DFT results

DFT (r2SCAN) run on K2SrSnI6 (C2, #5) finished: net magnetization = 0.00 μB per atom
DFT (r2SCAN) run on Sr4Mn3O8Cl2 (I4/mmm, #139) finished: computed bandgap energy = 0.24 eV